Computed values

Compound  Space group  System  Method  Remark  Result
PbMg4Te2SSe2  Cm, monoclinic  -  GGA-PBEsol  -  static ε_r 32
ordered Hf0.25Zr0.75O2  P2/m, monoclinic  -  GAM  -  bulk modulus B_0 191 GPa
RuPtO4  Cmmm, orthorhombic  P = 4 GPa  r²SCAN  without LO-TO splitting  top zone-centre optical mode 756 cm^-1
NaIrSe2  R-3m  -  GGA-PBEsol  -  bulk modulus B_0 60 GPa
Mg2In  I4/mmm, tetragonal  -  rev-vdW-DF2  -  volume 23 A^3/atom
NbMoN  P4/nmm, tetragonal  -  BLYP  -  volume 13 A^3/atom
GeSnS3Te  P3m1, trigonal  biaxially strained by -0.5% in the (0001) plane  r2SCAN+D3(BJ)  -  volume 23 A^3/atom
CaNiSiGe2  I4mm, tetragonal  -  MS2  doubtful: it includes the strain energy of another functional's geometry  heat of formation -0.4 eV atom⁻¹
Li2BaSe2  P-3m1  -  GGA-PBEsol  -  m_h* (harmonic average over directions) 0.533 m_e; shear modulus (VRH average) 23.11 GPa; Young's modulus (Voigt–Reuss–Hill average) 57.11 GPa; single-crystal elastic constant C11 60.51 GPa; single-crystal elastic constant C12 17.16 GPa
Pb2CdSn2S5  R-3m, rhombohedral  -  PET-OMat-S (machine-learned potential)  without LO-TO splitting  top zone-centre optical mode 230 cm^-1
Ge3C  R3m, rhombohedral  -  PET-OMAD-S (machine-learned potential)  -  bulk modulus B_0 95 GPa
Li2CdIn  F-43m, cubic  -  rSCAN  -  volume 19 A^3/atom
ordered Sn0.125Si0.875  P-4m2, tetragonal  -  r²SCAN  -  cell length a 3.940 Å; c 11.19 Å; crystal density 3.015 g/cm^3; nearest-neighbor distance averaged over all atoms 2.394 Å; minimum first-shell distance around Sn 2.543 Å; first-shell Sn bond distance (max.) 2.543 Å
Al2GeTe  I-42d  +1.5% shear strain between [100] and [001]  HSE06  -  theoretical energy gap 1.6 eV
Sr2CdBi2  Cmc21, orthorhombic  -  vdW-DF-cx  -  heat of formation -0.7 eV atom⁻¹
Co8N  Fm-3m, cubic  -  GGA-PBEsol  -  volume 10 A^3/atom